Simulation summary

compound  symmetry  case  theory  remark  E_f [eV/atom]
Rb2TeBrF6  Fm-3m  -  SevenNet-0 (machine-learned potential)  -  -2.08
Sn2Sb2Te5  R3m  -  r2SCAN+rVV10  -  -0.18
ordered W0.5Mo0.5S2  -  2D sheet  PBE  -  -0.93
hexagonal Co9Mg5P7  P-6, #174  -  PBE  doubtful: it includes the strain energy of another functional's geometry  -0.55
orthorhombic Ba2Hf3O9Sr  Cmmm, #65  -  PBE  -  -3.40
rhombohedral CuIr  R-3m, #166  -  SevenNet-l3i5 (machine-learned potential)  -  0.13
orthorhombic CoGe2Ni  Pmc2_1, #26  -  LDA  doubtful: it includes the strain energy of another functional's geometry  -0.38
ScYO3  P3m1  -  PBE  -  -3.46